crystal; symmetry; system; experimental value; theory; remark; result
wurtzite ZnS; P6_3mc, hexagonal; biaxially strained by +2% in the (10-10) plane, cell otherwise fixed; -; PBEsol+D3; -; "energy relative to the unstrained cell 8.933 meV/atom; mean in-plane stress, positive in tension 3.636 GPa"
HfCuPtPd; Pmmm; -; -; rSCAN; -; "density of states within about 0.2 eV of the Fermi level 0.765 states/eV per atom; mean Fermi velocity 3.159 10⁵ m/s"
Ba2SrRuO6; I4/m, tetragonal; -; -; r²SCAN; not the ground state; "lattice constant a 5.977 Å; lattice constant c 8.687 Å; density 5.986 g/cm³; mean distance to the nearest neighbour 2.135 Å; shortest distance from Ru to its first shell of neighbours 1.906 Å; longest distance from Ru to its first shell of neighbours 1.944 Å"
Be3Zn5S5Se3; P3m1, trigonal; -; -; LAK; doubtful: it includes the strain energy of another functional's geometry; energy of formation -0.97 eV per atom
MgPt2In; P4/mmm, tetragonal; -; -; HSE; -; bulk modulus 153 GPa
isoferroplatinum (FePt3); -; -; a = 3.87 Å (L1_2), density 18.42 g/cm³ (isoferroplatinum, calculated from X-ray cell); r²SCAN; not the ground state; "lattice constant a 3.890 Å; density 18.09 g/cm³; mean distance to the nearest neighbour 2.750 Å; shortest distance from Pt to its first shell of neighbours 2.750 Å; longest distance from Pt to its first shell of neighbours 2.750 Å"
BiGaF6; R-3, rhombohedral; -; -; LDA; -; hole mass (harmonic mean over directions) 2.453 m_e
BaMgAsBr; P4/nmm, tetragonal; biaxially strained by +1% in the (110) plane; -; HSE; -; lowest optical phonon at the zone centre (negative if imaginary) 35.61 cm⁻¹
HfPdIn2; P4/mmm; -; -; r²SCAN; -; resistivity at 300 K 13.2 μΩ cm
In2SiO; I-42d, tetragonal; -; -; GGA-PBEsol; -; "density of states within about 0.2 eV of the Fermi level 0.099 states/eV per atom; shear modulus (Hill average) 18.84 GPa; Young's modulus (Hill average) 52.02 GPa; elastic constant C11 80.18 GPa; elastic constant C12 67.49 GPa; elastic constant C13 65.32 GPa"
Nb2TaMo4; R3m; -; -; HSEsol; -; density of states within about 0.2 eV of the Fermi level 0.449 states/eV per atom
In2BP3; I-4m2, tetragonal; ε_[001] = -1.5%, uniaxial; -; r²SCAN; -; "energy relative to the unstrained cell 1.703 meV/atom; uniaxial stress, positive in tension -1.720 GPa"